DFT results

Crystal, Symmetry, Case, Theory, Remark, Result
a-InGaZnO4 (cooling rate 3 K/ps), -, "In atom (neighbours O at 2.05, 2.15 and 2.33 Å; nearest metal Ga at 3.20 Å; 1.7 Å from the defect) with the most spin in its sphere at an O vacancy (charge +1; the missing O was bonded to 1 In, 1 Ga and 2 Zn; nearest metals In at 1.7 Å, Ga at 2.0 Å, Zn at 2.3 Å, Zn at 2.6 Å and Ga at 3.5 Å)", LAK on r²SCAN geometries, a learned potential made the glass; this form is never the stable one in HSE06, site-projected s spin magnetisation (PAW sphere) 0.213 electrons; p-electron spin moment of the atom within its PAW sphere 0.117 electrons; d contribution to the atomic spin moment inside the PAW sphere -0.011 electrons
elementary step Si2H6_ad → 2 SiH3_ad on Rh(111) with a Cl precoverage of 6.0 × 10¹⁴ atoms/cm², -, 1.01 nm² surface supercell, harmonic transition-state theory on r²SCAN+rVV10//rev-vdW-DF2, "the same calculation in rev-vdW-DF2 missed its lab check on clean surfaces' barriers; a bond is so stretched that an adsorbate may be little more than its pieces; an adsorbed state may be short-lived; the path may rise further; only an estimate, as no saddle converged; the slab's lower magnetic state isn't used; further bonds break past the saddle", "log10 kb (s⁻¹ per site, unit coverages) at 300 °C -20.9"
"O atom occupying a grain-boundary interstice in hcp Ru, asymmetric 22° boundary, (10 -9 -1 7)/(5 -11 6 7)", -, "site at rank 11 of 136 in descending stability according to a machine-learned interatomic potential, solute atoms per area 0.84 nm⁻²", PBEsol + Landauer transport, the same calculation in r2SCAN missed its lab check on pure metals' clean boundaries; the solute changed the boundary's structure, solute-induced increase in specific grain boundary resistance 0.007 fΩ m²; specific resistance 0.675 fΩ m²; mean probability of electron backscattering into the (10 -9 -1 7) grain for incidence from that grain 51.0 %; mean probability of electron backscattering into the (5 -11 6 7) grain for incidence from that grain 52.2 %; Landauer conductance divided by cross-sectional area 0.7650 ×10¹⁵ S/m²
polar o-Hf0.5Zr0.5O2 with 6.25% of the cations replaced by Er and 1.56% of the O sites left vacant as compensation, -, "relaxed lattice parameters and positions (zero stress), one Hf15Zr15Er2O63 SQS, no configurational averaging", r²SCAN+rVV10, not checked against measurements, "Hill average of the bulk modulus, KH 215 GPa; Hill shear modulus, GH 106 GPa"
the gas-phase dissociative ionization e⁻ + Ga(iPr)2 → Ga(iPr) + iPr⁺ + 2 e⁻, -, -, PBE0-D3(BJ)//ωB97X-D3(BJ), not checked against measurements, thermodynamic threshold (T = 0 K) 8.45 eV
"tetragonal (P42/nmc) HfO2 co-doped with Gd on 12.5% and Ti on 6.25% of the cation sites, with compensating vacancies on 3.12% of the O sites", -, "relaxed lattice parameters and positions (zero stress), one Hf26Gd4Ti2O62 SQS, no configurational averaging", HSE06, "not checked against measurements; the tetragonal cell is distorted, and is tetragonal only on average; nearer to cubic than to tetragonal", ⟨ε∞⟩ 4.41
clean anatase TiO2(101) surface, -, "ordered monolayer of the amine C4H11N (R-NH2 → RNH2*, R = butyl)", rev-vdW-DF2, this kind of calculation missed its lab check, "surface density that minimises the energy per adsorbed molecule (2.58, 3.45 and 5.17 compared) 2.58 molecules/nm²"
zinc-blende SiGe, F-43m, "interstitial H next to interstitial O, an ordered alloy, charge -1, Cs symmetry, local vibrational mode: the 6th highest of 8, mostly of atoms other than the defect's H and O", r2SCAN, -, ²⁸Si→³⁰Si isotope shift of the harmonic frequency for one Si atom 1.60 Å from the defect's H -10.7 cm^-1